LDA gives CsCl-type rhodium aluminide a density of states within about 0.2 eV of the Fermi level of 0.260 states/eV per atom, a mean Fermi velocity of 5.840 10⁵ m/s, a shear modulus (Hill average) of 103.7 GPa, a Young's modulus (Hill average) of 270.0 GPa, an elastic constant C11 of 332.8 GPa and an elastic constant C12 of 173.9 GPa.
LDA predicts that Sr2SnTiO6 (P4/mmm) (started as P4mm) (remark: doubtful: it includes the strain energy of another functional's geometry) has an energy of formation of -3.0 eV/atom.
PET-OMat-S (machine-learned potential) gives Fe2RuNiB2 (Fmm2) a lowest optical phonon at the zone centre (negative if imaginary) of -115.5 cm⁻¹.
PET-MAD-S 1.6 (machine-learned potential) gives ordered WGe0.5Si0.5 (P-6m2) an energy of formation of 0.1 eV/atom.
PET-OMat-S (machine-learned potential) gives TlAlPAs (P3m1) an elastic constant C44 of 24.51 GPa, a Poisson's ratio (Hill average) of 0.290, a longitudinal speed of sound in a polycrystal of 4.113 km/s, a transverse speed of sound in a polycrystal of 2.236 km/s and an elastic Debye temperature of 251.5 K.
GGA-PBEsol predicts that ordered K0.5Na0.5GaO2 (P-1) has a volume of 11 Å³/atom.
LDA predicts that an atomically thin sheet of HfSSe (remark: doubtful) has an ionization energy of 5.8 eV.
SevenNet-0 (machine-learned potential) gives ScInAl2O6 (R3) a volume of 10 Å³/atom.